First-principles data

Task: estimate the LAK result for La₂ScAlO₆ (#148) (remark: doubtful: the cell and its end members may not have kept one structure).
Answer: excess enthalpy over a mechanical mixture of R3̄c LaAlO₃ and R3̄c LaScO₃ 9.852 meV atom⁻¹